First-principles data

a complex of one oxygen vacancy and 2 hydrogen atoms near the interface of Al2O3 on GaN(0001) (4.8 Å deep in a-Al2O3 on Ga-face GaN (0001), interface 1) was studied in HSE06 (remark: one site in one model; a lower state of another sort isn't counted; a lower structure may be missing; the passivant doesn't stay bonded at the defect; a nearby site is lower; includes a wider rearrangement of the stack; not checked against measurements), where its binding energy (positive if bound) relative to 2 separate atoms of interstitial H 5.1 Å into the amorphous Al2O3 (Fermi level at the VBM of GaN) equals -2.68 eV.